First-principles data

Ga2AlN3 (P63mc) | DFT (PBEsol) | energy relative to the P3m1 order with 33% unlike pairs 0.028 meV/atom
ordered Mg0.5Zn0.5O (P3m1), P3m1 chemical order, 17% hetero-pairs | DFT (PBE) | energy relative to the P3m1 order with 33% unlike pairs 2.300 meV/atom
Zn3S2Se (P63mc) | PET-OMat-S (machine-learned potential) | energy relative to the P3m1 order with 33% unlike pairs -0.017 meV/atom
SnSiGe2 (R3m) | DFT (PBEsol) (remark: doubtful: it includes the strain energy of another functional's geometry) | energy relative to the P3m1 order with 33% unlike pairs 0.446 meV/atom
Cd3Se2Te (P63mc) | WC (remark: doubtful: it includes the strain energy of another functional's geometry) | energy relative to the P3m1 order with 33% unlike pairs 0.059 meV/atom
ordered GaP0.5As0.5 (P3m1), P3m1 chemical order, 17% hetero-pairs | PBE+D3(BJ) (remark: doubtful: it includes the strain energy of another functional's geometry) | energy relative to the P3m1 order with 33% unlike pairs -0.105 meV/atom